Calculated properties

| crystal | system | method | remark | d(Ga-H), q = 0 [Å] | harmonic Ga–H stretching wavenumber in charge state 0 [cm⁻¹] | anharmonic Ga-H stretch wavenumber, charge state 0 [cm⁻¹] | harmonic Ga-D bond-stretching wavenumber, charge state q = 0 [cm⁻¹] | anharmonic Ga-D stretching frequency, charge state 0 [cm⁻¹] |
|---|---|---|---|---|---|---|---|---|
| Ga dangling bond (backed by three As) with added H near the interface of Al2O3 on In0.5Ga0.5As(110) | 0.8 Å into the In0.5Ga0.5As from interface 2, the lower (110) face of In0.5Ga0.5As against Al2O3 | DFT-r2SCAN | one site in one model; this method missed its lab check | 1.570 | 1864 | 1800 | 1328 | 1295 |
| a Ga dangling bond (backed by three As) with added H near the interface of HfO2 on GaAs(110) | 0.9 Å into the GaAs from interface 1, the upper (110) face of GaAs against HfO2 | DFT-r2SCAN | one site in one model; this method missed its lab check | 1.561 | 1909 | 1846 | 1360 | 1328 |